First-principles data

Compound, Symmetry, Case, Theory, Mean density of states in a window of roughly ±0.2 eV centred on E_F [states/eV per atom], E_strain [meV/atom], "Average in-plane normal stress (+ tensile, − compressive) [GPa]"
Li₄CaCdGe₂, "R3̄m, #166", "(0001) biaxial strain, ε_∥ = +2%, ε_⊥ = 0", PBE, 0.255, 3.663, 1.618